{"formula": "diamond (carbon)", "case": "substitutional H impurity (HC), -1 charge state with 2 unpaired electrons, H displaced from the lattice site on relaxation", "xc": "r2SCAN meta-GGA", "closest H···C contact distance among C atoms adjacent to H or to its site before relaxation [Å]": 1.07, "H–C bond-stretching force constant (closest C atom among the neighbours of H and of its original site) [eV/Å²]": 29.7, "d(H–C) for the 2nd–4th closest C neighboring H or its starting site [Å]": 1.94, "k_stretch(H–C) for the 2nd–4th closest C to H among those adjacent to it or to its initial site [eV/Å²]": 0.4}